According to r2SCAN+rVV10, Se on S's site beside a vacancy of S across the layer in free-standing monolayer 2H-MoS2 (remark: not checked against measurements) has an association energy for neutral defects (energy released on pairing) of -0.08 eV.